{"formula": "La₃CuSn₃", "sg": "#12", "xc": "r2SCAN", "average Bader volume per La atom [Å³]": 25.9, "average Bader volume per Cu atom [Å³]": 19.4, "average Bader volume per Sn atom [Å³]": 34.8}
{"formula": "Ba3Ge2Bi2", "sg": "Immm", "xc": "r2SCAN+rVV10", "resistivity–mean free path product along the worst axis [×10⁻¹⁶ Ω m²]": 75.9}
{"formula": "C₁₀H₁₇NO₃", "sg": "#4", "xc": "r2SCAN+rVV10", "2p orbital population per N atom (occupied states)": 3.4, "barycentre of the filled part of the N 2p band referenced to the valence band edge Ev [eV]": -4.39}
{"formula": "Sc₄HfAl₃", "sg": "#123", "xc": "r2SCAN", "ε2 at 0.5 eV excluding the intraband (Drude) term": 50, "ε2 at 0.75 eV excluding the intraband (Drude) term": 28, "ε2 at 1 eV excluding the intraband (Drude) term": 29, "ε2 at 1.25 eV excluding the intraband (Drude) term": 29, "ε2 at 1.5 eV excluding the intraband (Drude) term": 32, "ε2 at 2 eV excluding the intraband (Drude) term": 23}